Simulation summary

BBB* -> B2* + B* on RhSi(011) with the MnP structure, Si-terminated, in the b < a < c setting by rev-vdW-DF2 (remark: not checked against measurements) -> reaction energy for separately adsorbed reactants and products 0.71 eV
a-TiO2(101) (a = anatase), initially bare, with 7.8 O per nm² each replaced by 2 Cl, reaction O(surface) + 2 HCl(g) → 2 Cl(surface) + H2O(g), 1.16 nm² cell by r²SCAN+rVV10 (remark: not checked against measurements; a rebuilt layer, which a real surface needn't reach) -> average reaction energy from zero to this coverage -0.53 eV, incremental reaction energy, averaged from 5.2 per nm² up to this coverage -0.10 eV
cubic niobium (Nb) in Im-3m, No. 229, isolated [111] nanowire with a diameter of 0.57 nm, made, 4 atoms per repeat by r²SCAN -> fractional coordination loss 1 − ⟨Z⟩/Z_bulk of the ideal cut (neighbors within 3.45 Å) 50 %, fraction of atoms with CN < CN_bulk in the ideal bulk-truncated structure 100 %
ZnInGaO4 in R3m, vacancy on O's site, ordered model, (1 Ga + 3 Zn)-coordinated O site, neutral, averaged over directions by HSE06 (partly with r²SCAN force constants) + T-matrix and Boltzmann transport (remark: the same calculation in r2SCAN missed its lab check; the real, disordered material conducts heat much less well; a lower structure may have been missed; this charge state may not be the stable one) -> lattice thermal conductivity (LTC) with 1 × 10^17 defects/cm^3 at room temperature 25.4 W/mK, lattice thermal conductivity at room temperature for a defect concentration of 1 × 10¹⁸ cm⁻³ 25.3 W/mK, phonon contribution to the thermal conductivity at room temperature with 1 × 10¹⁹ defects per cm³ 24.4 W/mK, 300 K lattice thermal conductivity at a defect density of 1E20 cm-3 19.7 W/mK, lattice thermal conductivity (LTC) with 1 × 10^21 defects/cm^3 at room temperature 11.3 W/mK
3C-silicon carbide, Cl_i, in the lowest form on its migration path by HSE (remark: a rival form or path lies close; not checked against measurements) -> relaxation volume ΔV_rel of the +1 charge state, Fermi energy at the valence band edge 17.3 Å3, relaxation volume in charge state +1 with the Fermi level at the conduction band minimum 16.9 Å3
the gas-phase dissociative ionization e⁻ + ZrF3Cl → ZrF2Cl⁺ + F + 2 e⁻ by r²SCAN-D4//ωB97X-D3(BJ) (remark: not checked against measurements) -> thermochemical threshold at 0 K 14.49 eV
Cu2O(100) with 5.6 bridging OH/nm² (model of native copper oxide), reaction O-H* + MoCl5 → O-MoCl4* + HCl at a full inhibitor layer of (dimethylamino)trimethylsilane (bound by SiMe3(NMe2) + H* → SiC3H9* + C2H7N; 2.8 per nm²), 1.43 nm² cell, gas at 10 Pa by transition-state theory on optB88-vdW//r²SCAN+rVV10 (remark: not checked against measurements; an unconfirmed saddle; its electronic state is in doubt; the adsorbed precursor is ionized, so this holds only at about one per cell; with estimated vibrations) -> log₁₀ of the net reaction rate per surface site (s⁻¹) at 250 °C, side reactions ignored -13.4, log₁₀ of the net reaction rate per surface site (s⁻¹) at 400 °C, side reactions ignored -10.4, log₁₀ of the net reaction rate per surface site (s⁻¹) at 550 °C, side reactions ignored -8.5
the gas-phase dissociative ionization e⁻ + Cu(OiPr) → Cu + OiPr⁺ (rearranged) + 2 e⁻ by r²SCAN-D4//ωB97X-D3(BJ) (remark: not checked against measurements) -> thermochemical threshold at 0 K 8.33 eV
antimony adatom on a single layer of InSe in vacuum, with no substrate by rev-vdW-DF2 (remark: such values missed their lab check) -> (+2/+1) thermodynamic transition level above the valence band edge -0.31 eV, (+2/+1) thermodynamic transition level below the conduction band edge 1.77 eV, ε(+2/+1) vs. vacuum -6.47 eV, (+1/0) thermodynamic transition level above the valence band edge 0.99 eV, (+1/0) thermodynamic transition level below the conduction band edge 0.47 eV, ε(+1/0) vs. vacuum -5.17 eV
bare Co(0001), etch step CCl4(g) → CCl3 (on 2 Co) + Cl (on 3 Co), where the CCl3 is held only through its Cl, with no bond from its C to the surface (CCl4 breaking its C-Cl bond), 0.84 nm² cell by r²SCAN+rVV10 (remark: a far lower form of the product probably exists; a structure isn't fully relaxed) -> zero-point vibrational energy correction to the reaction energy, separated reactants to product -0.02 eV
Hf0.5Zr0.5O2:Co (3.12 cat%) in the monoclinic P21/c phase with compensating V_O on 1.56% of sites, stress-free, one quasi-random Zr16Hf15CoO63 cell by r²SCAN+rVV10 -> average Born effective charge of Co 2.23 e, average Born effective charge of Hf 5.17 e, average Born effective charge of Zr 5.23 e, average Born effective charge of O -2.60 e
H/Si(100)-(2×1) at one H per dimer atom, reaction Si-H* + SiH3Me → Si-SiH2Me* + H2 (SiH3Me = methylsilane), 1.18 nm² cell, gas at 10 Pa by transition-state theory on HSE06-D3(BJ)//r²SCAN+rVV10 (remark: r2SCAN+rVV10 missed its lab check on sticking probabilities; with estimated vibrations) -> log10 of the rate constant from the adsorbed state in s⁻¹ at 250 °C -9.3
β-Si3N4(0001) surface with 6.0 NH2 groups and 6.0 NH groups per nm², etch step (*N)2(*NH)TiF + HF(g) + H2O(g) → (*N)2TiF2···*NH2 + H2O(g) (HF adding across the Ti-N back bond (to *NH), with H2O as the proton's relay; Ti in place of the reacting Si atom), 1.50 nm² cell by HSE06-D3(BJ)//r²SCAN+rVV10 with a CCSD(T) cluster correction (remark: not checked against measurements) -> co-adsorption energy of the two reactant molecules (negative if bound) -1.16 eV, reaction energy from separated reactants to separated products -0.85 eV, E(adsorbed products) − E(separated reactants) -1.22 eV, desorption energy E_des of the volatile product 0.37 eV
BMe3 adsorbed on bare cubic TaN(100), distorted, coverage 0.65 per nm², intact by vdW-DF2 (remark: the same calculation in r2SCAN+rVV10 missed its lab check; the thin slab distorts; the surface is metastable, as it has a lower form) -> adsorption energy (negative if bound) -0.58 eV
the gas-phase dissociative ionization e⁻ + SiH2Br2 → SiH2Br⁺ + Br + 2 e⁻ by CCSD(T)//ωB97X-D3(BJ) (remark: not checked against measurements) -> thermochemical threshold at 0 K 11.67 eV
amorphous InZnO_x (In/Zn = 1/1), O atom (bonded to 3 In and 1 Zn; 3.40 Å from the defect) at an O vacancy (charge 0; the missing O was bonded to 2 In and 1 Zn; nearest metals Zn at 1.7 Å, In at 1.7 Å, In at 2.1 Å, In at 3.2 Å and In at 3.4 Å) by r²SCAN (remark: not checked against measurements; a learned potential made the glass; with the core hole its sign may differ) -> initial-state ΔBE(O 1s) vs. the O mean in the defect-free film -0.06 eV, initial-state chemical shift of the O 1s XPS binding energy from the same atom's defect-free value -0.05 eV
gas-phase ligand-exchange intermediate (reactants TiF4 + AlI3, products TiF3I + AlFI2), singlet, with both the old and the new bonds by ωB97X-D3(BJ) -> r(Al–F) for the bond made in the reaction 1.75 Å, Mayer bond order of the new Al–F bond made by the reaction 0.73
gaseous GeCl2(NMe3) by PBE0-D3(BJ) -> dipole moment 6.06 D, highest occupied molecular orbital eigenvalue, ε_HOMO -6.92 eV, calculated HOMO-LUMO energy gap 6.34 eV, zero-point correction 330.8 kJ mol⁻¹, standard molar entropy S°_m(298 K) 418 J/(mol K), harmonic wavenumber of the strongest infrared band 3037 1/cm
bixbyite indium oxide in Ia-3, No. 206, Ag_i, in the lowest form on its migration path by HSE (remark: not checked against measurements) -> minimum eigenvalue of the elastic dipole tensor P(q = +1), electron chemical potential at the VBM (positive for a defect that expands the host) 13.5 eV, middle principal elastic dipole moment at charge +1, Fermi level at VBM (sign convention: positive expands the crystal) 17.1 eV, maximum eigenvalue of the elastic dipole tensor Pij for q = +1 and EF = E_VBM (positive = expansive) 17.1 eV
amorphous SiO2 with 4.1 OH per nm², reaction [C2H3O2]* + Ru(acac)2(CO)2 → [C2H3O2]Ru(acac)2(CO)* + CO (Ru(acac)2(CO)2 = bis(acetylacetonato)dicarbonylruthenium) at a full inhibitor layer of acetic acid (bound by AcOH + OH* → C2H3O2* + H2O; 3.4 per nm²), less one molecule per cell,, 1.45 nm² cell by HSE06-D3(BJ)//r²SCAN+rVV10 (remark: not checked against measurements; an unconfirmed saddle; one patch of a glass that a learned potential made; the slab has a lower form) -> saddle-point energy relative to the isolated reactants 1.53 eV, activation energy from the adsorbed state 2.60 eV
Al substituting for Si at the (103)[010] symmetric tilt grain boundary in C11b WSi2, one solute atom per 1.00 nm² by GGA-PBEsol (remark: not checked against measurements) -> E_seg,min (from a substitutional site in bulk WSi2, negative if bound) -0.35 eV
bcc-Mo bicrystal, asymmetric Σ23 (5 -14 3)/(-5 -13 6), 40.5°, with C interstitial at the boundary, site ranked 17 of 82 from the most stable by a learned potential, 0.66 solute atoms per nm² by GGA-PBEsol (remark: not checked against measurements) -> ΔE_seg (reference: solute at its most stable site in bulk Mo, negative = favourable) -1.41 eV
slab model of the orthorhombic Pca21 ZrO2 (100) surface (free-standing, 4 cation layers), polar axis c, in-plane lattice relaxed, with areas as cut, bare by r²SCAN+rVV10 (remark: not checked against measurements; the k-mesh can miss a band edge) -> electron affinity (EA) from the bulk conduction band minimum, higher-vacuum-level face 3.89 eV, Eea relative to the bulk conduction-band edge (face with the lower vacuum energy) 3.50 eV
amorphous In-Ga-Zn oxide (In:Ga:Zn = 2:1:1), In atom (bonded to 5 O; to 6 O without the defect; 2.60 Å from the defect) at an O vacancy holding one H (charge -1; as H on metal; the missing O was bonded to 3 In and 1 Zn; nearest metals Ga at 1.6 Å, In at 1.7 Å, In at 2.4 Å, Zn at 3.0 Å and In at 3.6 Å) by r²SCAN (remark: not checked against measurements; a learned potential made the glass; metals trap two of the electrons, and in HSE06 such forms are almost never as stable as charge +1; without the cell's charged background, about 0.2 eV higher per unit of positive charge; with the core hole its sign may differ) -> initial-state ΔBE(In 1s) vs. the In mean in the defect-free film -0.04 eV, initial-state chemical shift of the In 1s XPS binding energy from the same atom's defect-free value -0.19 eV